Calculated properties

## ordered Si0.5Ge0.5 (P3m1), (11-20) surface, 4.0 Å film, hydrogen-capped
HSE06@PBE results
valence band maximum below the vacuum level: 5.44 eV

## ordered In0.75Ga0.25Se (Pm), ultrathin sheet, 1 layer
r2SCAN+D3(BJ) results
remark: doubtful
valence band maximum below the vacuum level: 6.31 eV

## 2H-carborundum (P63mc), (10-10) surface, 8.0 Å film, hydrogen-capped
LDA results
valence band maximum below the vacuum level: 4.94 eV

## BiSb3S3Te3 (Cm), ultrathin sheet, 2 layers
PBE+D3(BJ) results
remark: doubtful
valence band maximum below the vacuum level: 5.03 eV

## SrCa2F6, (110)-cut slab, about 10 Å thick ({111} on the underlying cubic axes), with Br for the outermost F
LDA results
valence band maximum below the vacuum level: 7.75 eV

## ZrSnSe4, sheet
r2SCAN results
valence band maximum below the vacuum level: 6.23 eV

## chalcopyrite silver gallium disulfide, (110) surface, 10.0 Å film
LDA results
valence band maximum below the vacuum level: 6.16 eV

## InCu3O2 (R-3m), (0001) surface, 6.5 Å film
PBEsol results
valence band maximum below the vacuum level: 4.79 eV

## beta-cristobalite silicon(IV) oxide (I-42d), (110) surface, 8.8 Å film
HSEsol results
valence band maximum below the vacuum level: 9.44 eV
lab value: SiO2 (amorphous): ionisation energy 9.4 eV

## c-boron nitride, (110) surface, 5.1 Å film
PBE0@PBE results
valence band maximum below the vacuum level: 7.80 eV

## ordered Cd0.5Zn0.5Te (Cm), (010) surface, 11.1 Å film
r2SCAN results
valence band maximum below the vacuum level: 5.47 eV

## Pb4TeSSe2 (P4mm), (110) surface, 6.1 Å film
PBEsol results
valence band maximum below the vacuum level: 4.38 eV